DFT results

Crystal  Space group  System  Functional  Remark  ¹⁷O HFC principal value A<sub>ii</sub> (lowest in magnitude) [MHz]  Intermediate-magnitude principal value of the ¹⁷O hyperfine tensor [MHz]  Oxygen-17 hyperfine interaction tensor eigenvalue farthest from zero [MHz]  Core contribution to the ¹⁷O Fermi contact term [MHz]
alpha-Al2O3  R-3c  Hf on Al's site next to Zr on Al's site, charge +1, spin 1/2, about C3 symmetry, nucleus: O with 2 Al at 1.86 to 1.87 Å, 1 Hf at 2.13 Å and 1 Zr at 2.18 Å, 2.18 Å from the atom with the most spin, mean of 3 alike  HSE06  -  -3.00  -3.49  -18.8  2.89
polar orthorhombic HfO<sub>2</sub>  Pca2<sub>1</sub>  Mg<sub>Hf</sub>-Mg<sub>Hf</sub> associate, charge -1, spin 1/2, about C1 symmetry, nucleus: O with 1 O at 1.33 Å, 1 Mg at 2.06 Å and 1 Hf at 2.30 Å, with the most spin  HSE06  this charge is never the stable one; the electron may be partly the host's own  41.8  44.4  -220  72.5
Si<sub>2</sub>N<sub>2</sub>O  Cmc2<sub>1</sub>  B<sub>Si</sub>-N<sub>O</sub> associate, charge 0, spin 1, about C1 symmetry, nucleus: O with 2 Si at 1.62 to 1.63 Å, 4.86 Å from the atom with the most spin  HSE06  -  -1.44  -1.55  -2.62  0.24
HfZrO4  Pc  Co on Hf's site, polar orthorhombic phase, Hf and Zr in alternate (001) planes, charge -2, spin 3/2, about C1 symmetry, nucleus: O with 2 Zr at 2.08 to 2.20 Å, 1 Hf at 2.16 Å and 1 Co at 2.28 Å, 2.28 Å from the atom with the most spin  HSE06  -  -5.78  -5.92  -12.3  1.06
monoclinic ZrO2  P21/c  Ru on Zr's site, charge +2, spin 1, about C1 symmetry, nucleus: O with 1 Ru at 1.84 Å and 2 Zr at 2.29 to 2.30 Å, 1.84 Å from the atom with the most spin  HSE06  the ground state is unsure  -3.36  6.82  -35.3  13.1
hexagonal GeO<sub>2</sub>  -  Y<sub>Ge</sub>-Y<sub>Ge</sub> associate, charge -1, spin 1/2, about C1 symmetry, nucleus: O with 2 Ge at 1.77 to 1.93 Å and 1 Y at 2.37 Å, part of the defect, 2.42 Å from the atom with the most spin  HSE06  this charge is never the stable one  1.51  1.85  -28.2  7.74
alpha-quartz SiO<sub>2</sub>  P3<sub>2</sub>21  Hf<sub>Si</sub>-Hf<sub>Si</sub> associate, charge -1, spin 1/2, about C1 symmetry, nucleus: O with 1 Si at 1.59 Å and 1 Hf at 1.96 Å, 4.62 Å from the atom with the most spin  HSE06  -  -19.4  -19.6  -29.1  2.12
monoclinic Ga<sub>2</sub>O<sub>3</sub>  -  Fe<sub>Ga</sub>-N<sub>O</sub> associate, charge +1, spin 5/2, on the Ga site with 6 O at a mean 2.00 Å and the O site with 3 Ga at a mean 1.87 Å, about Cs symmetry, nucleus: O with 3 Ga at 1.82 to 2.06 Å and 1 Fe at 2.13 Å, 2.13 Å from the atom with the most spin, mean of 2 alike  HSE06  -  -6.74  -6.86  -14.8  1.79
InGaZnO<sub>4</sub>  P2/m  Co<sub>Ga</sub>, Ga and Zn ordered in rows, charge -1, spin 3/2, about Cs symmetry, nucleus: O with 2 Zn at 1.94 Å, 1 Co at 2.00 Å and 1 Ga at 2.01 Å, 2.0 Å from the atom with the most spin  HSE06  -  -9.32  -11.4  -17.7  2.14
MgO  Fm-3m  Li<sub>Mg</sub>-Na<sub>Mg</sub> associate, charge 0, spin 1, about C2v symmetry, nucleus: O with 5 Mg at 2.07 to 2.13 Å and 1 Li at 2.11 Å, 3.02 Å from the atom with the most spin, mean of 2 alike  HSE06  HSE06, which gave the structure, may spread the hole too far  -0.43  2.23  -16.5  5.88
A-type La<sub>2</sub>O<sub>3</sub>  -  Hf<sub>La</sub>-V<sub>O</sub> associate, charge -2, spin 3/2, on the O site with 4 La at a mean 2.39 Å, about C3v symmetry, nucleus: O with 4 La at 2.35 to 2.42 Å, 2.39 Å from the atom with the most spin, mean of 6 alike  HSE06  the ground state is unsure  -0.21  0.60  -1.92  0.63
C-type Y<sub>2</sub>O<sub>3</sub>  -  Ca<sub>Y</sub>-Zr<sub>Y</sub> associate, charge -1, spin 1/2, on the Y site with 6 O at a mean 2.28 Å and the Y site with 6 O at a mean 2.28 Å, about C1 symmetry, nucleus: O with 1 Zr at 2.17 Å, 2 Y at 2.26 to 2.35 Å and 1 Ca at 2.44 Å, 2.17 Å from the atom with the most spin  HSE06  -  -12.5  -12.6  -17.9  1.00
rutile SnO<sub>2</sub>  P4<sub>2</sub>/mnm  N<sub>O</sub>-N<sub>O</sub> associate, charge 0, spin 1, about C2h symmetry, nucleus: O with 3 Sn at 2.06 to 2.07 Å, 2.93 Å from the atom with the most spin, mean of 4 alike  HSE06  -  -0.01  -0.12  -3.79  0.83
rutile TiO<sub>2</sub>  -  Rh<sub>Ti</sub>, charge +2, spin 3/2, about C2 symmetry, nucleus: O with 3 Ti at 1.93 to 1.99 Å, 4.5 Å from the atom with the most spin, mean of 4 alike  HSE06  the ground state is unsure  0.21  0.29  -1.89  0.52